Calculated properties

compound	symmetry	case	theory	remark	mean electron mass [electron masses]
rhombohedral TlIBr6	R-3m, rhombohedral	-	DFT-PBEsol	-	0.35
tetragonal SnTiBa2O6	P4/mmm, tetragonal	sheared by +3.6% between the [001] and [110] axes	DFT-HSE06	-	0.38
trigonal AgLaSeSO8	P3m1, trigonal	-	DFT-r2SCAN	-	0.63
trigonal W3S5Se	P3m1, trigonal	-	GFN1-xTB (tight binding)	doubtful: it relaxed to a cell whose proportions differ from the given one's by over 8%	0.60
rhombohedral TaTlF6	R-3, rhombohedral	-	DFT (LDA)	doubtful	3.24
orthorhombic Pb2Cd2SSe2Te	Amm2, orthorhombic	-	DFT-PBEsol	doubtful	0.33
trigonal Ca2SbI	P3m1, trigonal	-	DFT (LDA)	-	0.61
rhombohedral VS2H	R3m, rhombohedral	-	EV93	doubtful	1.05